{"compound": "anti-K2NiF4-type K₄OBr₂", "method": "r2SCAN+rVV10", "frequency-pressure slope of the highest phonon mode [cm-1/GPa]": 31.1, "mode Grüneisen parameter γ of the highest optical phonon": 2.06, "γ_min for phonon modes with ω ≥ 50 cm-1": -0.6, "B0 [GPa]": 20}